MgZrN2 in I41/amd
functional: DFT (r2SCAN)
lowest optical phonon frequency ω_opt(Γ): 175 cm^-1
ω_max(Γ) without LO-TO splitting: 557 cm^-1

beta-tungsten oxide (W10O29)
functional: DFT (r2SCAN)
formation energy from the elements: -2.3 eV atom⁻¹
expt.: formation enthalpy -16200 kJ/mol for W20O58 (monoclinic)

Mg3RhSn intermetallic in Cmcm
functional: DFT (r2SCAN)
mass density: 5.02 g cm⁻³
decomposition energy ΔE_d (compound minus competing phases): 4 meV atom⁻¹
cohesive energy of the solid: 3.16 eV atom⁻¹
total density of states (TDOS) at E_F: 0.40 per eV per atom

Sc2ZrO in Cmmm, (021) surface
functional: r²SCAN+rVV10
work function Φ: 3.3 eV

Pr3PdPt8 intermetallic in R3m
functional: DFT (r2SCAN)
mass density: 15.24 g cm⁻³
decomposition energy ΔE_d (compound minus competing phases): -1 meV atom⁻¹
total density of states (TDOS) at E_F: 0.71 per eV per atom

LiBiSi2O6 in C2/c, (11-1) surface plane
functional: DFT (r2SCAN)
surface energy: 0.7 J/m^2

NiMo17N36 in R3m
functional: DFT (r2SCAN)
atomic volume: 9 Å³ per atom

BiSbS3 in Pnma
functional: hybrid DFT (HSE06)
theoretical direct band gap: 1.86 eV
theoretical band gap in the presence of spin-orbit coupling: 1.60 eV

Dy3Sb2Se in Immm, (010) surface plane
functional: DFT (r2SCAN)
r2SCAN E_ads(H2, molecular): -0.21 eV

pyrite-type silicon diarsenide in Pa-3
functional: DFT (r2SCAN)
bulk modulus B_0: 90 GPa

CoSn23Ge8Te32 in Cm
functional: r²SCAN+rVV10
net magnetization: 0.0 μB per atom

monoclinic ZrO2 in P21/c, Sc on Zr's site
functional: r²SCAN, against HSE06's band edges
donor depth below E_c: 4.33 eV
acceptor ionization energy: 0.88 eV
ionisation energy of the defect's deepest level with respect to the closer band edge: 0.88 eV
defect PL peak position: 3.41 eV
classical capture barrier: 2.82 eV